Computed values

At the r²SCAN+rVV10 on r²SCAN geometries level, interstitial Ni in amorphous Al2SiO5 (charge state q = -1, electron chemical potential at midgap, average over the cells' most stable sites) (remark: not checked against measurements; a learned potential made the glass) shows an incorporation energy with respect to bulk Ni of 3.50 eV and a solution energy relative to an isolated Ni atom of -1.35 eV.
According to G0W0@ωB97X-D3(BJ)//ωB97X-D3(BJ), gaseous SiEtCl2 (name: dichloro(ethyl)silicon) (remark: not checked against measurements) has an EB of occupied level 1 (numbered from the HOMO, degenerate levels grouped) of 8.7 eV, an EB of occupied level 2 (numbered from the HOMO, degenerate levels grouped) of 11.4 eV, an EB of occupied level 3 (numbered from the HOMO, degenerate levels grouped) of 11.8 eV, an EB of occupied level 4 (numbered from the HOMO, degenerate levels grouped) of 12.1 eV, an EB of occupied level 5 (numbered from the HOMO, degenerate levels grouped) of 12.6 eV and an EB of occupied level 6 (numbered from the HOMO, degenerate levels grouped) of 13.0 eV.
According to ωB97M-V/SMD//B3LYP-D4, the second transition state in the aqueous cleavage of the Hf-O bond of Hf(OH)3-OY(OH)2(H2O) (a cluster model of doped or mixed HfO2) by H2O2 (keeping its O-O bond) (3 further explicit waters, etchant at 1 mol/L, a path on which the metal first binds the new group; at this point: 2 H transfers) has a Hf-O WBO (bond to leaving group) of 0.51, an intrinsic atomic orbital (IAO) charge on the Hf center of 1.73 e and an IAO charge q(O) of the leaving atom of -0.83 e.
According to RPBE//r²SCAN+rVV10, the reaction SiH4(g) + H* → SiH3* + H2(g) (exchange with a surface group; the molecule's H atom bonds to the surface group's H atom, and the rest of the molecule stays on the surface) at a surface P atom on In0.5Ga0.5P(001)-2×2:H (one H per dimer, 1.28 nm² cell) (remark: not checked against measurements; one random arrangement of the alloy) has an energy change on going from the separated reactants to the separated products of 0.08 eV, a ΔE_rxn from the separated reactants to the separated products, at the most favourable site found of -0.08 eV, an E_rxn with the gaseous product still adsorbed, relative to the separated reactants of 0.08 eV and a desorption energy of the gaseous product of 0.00 eV.
At the PBEsol on HSE06 geometries level, S_N–Ca_Ga in GaN (charge +1, spin 1/2, about Cs symmetry, nucleus: Ga with 4 N at 1.92 to 1.95 Å, 1.95 Å from the atom with the most spin, mean of 2 alike) (remark: the isotropic part lacks core polarization) shows a gallium-69 contact hyperfine constant of -58.8 MHz and an anisotropic part (A∥ − a_iso)/2 of the ⁶⁹Ga hyperfine interaction of 2.24 MHz.
At the RPBE level, magnesium at the Σ5 (310)[001] symmetric tilt grain boundary in fcc rhodium (area per solute atom of 0.91 nm²) (remark: the same calculation in r2SCAN missed its lab check) shows a segregation energy at the most stable site, relative to a substitutional site in bulk Rh (negative = favorable segregation) of -0.50 eV.
According to optB86b-vdW, a MoSSe/MoSSe bilayer whose lower layer has its Se side up and upper layer its Se side down (S-Mo-Se then Se-Mo-S from the bottom), stacked midway between AbA BcB and AbA CaC (at 4 GPa vertical pressure, sites listed from the bottom up, capitals for anions) (remark: not checked against measurements; sensitive to the choice of valence shells) has a GSFE (enthalpy) w.r.t. AbA BcB stacking of 38.78 meV per unit cell and an interlayer distance between facing atomic planes of 2.979 Å.
At the ωB97X-D3(BJ) level, the gas-phase ligand exchange Co(Me-amd)2 + Zn(C2H5)2 → Co(Me-amd)(C2H5) + Zn(Me-amd)(C2H5) (Me-amd: N,N'-dimethylacetamidinate) shows a first reactant's reacting Co–N bond length of 2.03 Å, a Co–N Mayer bond order in the first reactant (reacting bond) of 1.08, a Hirshfeld charge of Co in the first reactant of 0.37 e, a length of the reacting Zn–C bond in the second reactant of 1.96 Å, a MBO(Zn–C) for the reacting bond in the second reactant of 0.97 and a q(Zn) (Hirshfeld, second reactant) of 0.48 e.